Computed values

Formula, Symmetry, Theory, Remark, Bulk modulus K [GPa]
Ag₂In₅, "C2/m, #12", PET-MAD-S 1.6 (machine-learned potential), -, 51
WSnTe₃Se, "C2/m, #12", PET-OMAD-S (machine-learned potential), doubtful: it relaxed to a cell whose proportions differ from the given one's by over 8%, 21
GaAl₃Sb₃As, "Pm, #6", r²SCAN, -, 59
InGaP₂N₄O₂, "P1, #1", SevenNet-l3i5 (machine-learned potential), -, 106
MgCo3O4, C2/m, rigid-ion Morse (force field), not the ground state, 161
CsK3Ag4Ti2Te8, Amm2, PET-OMat-S+D3(BJ) (machine-learned potential), -, 24
CoCu₂, "C2/m, #12", EAM (force field), -, 131
Cu₂InAlO₄, "C2/m, #12", GGA-PBEsol, -, 158
Cs₂AgInCl₆ double perovskite, "Fm3̄m, #225", LDA, -, 40
TaNbMo₂Ir₄Si₄, "Pm, #6", SevenNet-l3i5 (machine-learned potential), -, 225
BaSrZrSnO₆, "Pmmm, #47", rigid-ion Morse (force field), -, 166
MgCdZn₂S₄, "P3m1, #156", PET-MAD-S 1.6 (machine-learned potential), -, 65
In₄TeSeS₂, "Cm, #8", PET-OMAD-S+D3(BJ) (machine-learned potential), -, 31
ZrTaN₂, "P6̄m2, #187", PET-OMAD-S (machine-learned potential), -, 269
In2Ga3As5, C2, GGA-PBEsol, -, 60
ordered Ta₀.₅Nb₀.₅C, "P4/mmm, #123", GGA-PBEsol, -, 334